Computed values

formula  symmetry  functional  wavelength of the dip in reflectivity [nm]  reflectance R(λ_dip) [%]
monoclinic NbSe3  P21/m  r2SCAN+rVV10  520  31
monoclinic Sr3Cu2Sn4  C2/m  r2SCAN meta-GGA  460  40
hexagonal Ti4CuZnN2  P-6m2  r2SCAN meta-GGA  560  47
hexagonal CaRh6GeAs3  P-6m2  r2SCAN meta-GGA  600  51
monoclinic Sc3Zn2In4  C2/m  r2SCAN meta-GGA  470  47
Y5Se7  C2/m  r2SCAN+rVV10  700  15
tetragonal Sc2Cu2Bi  P4/mbm  r2SCAN meta-GGA  610  50
trigonal LaYNi2P2  P-3m1  r2SCAN meta-GGA  570  36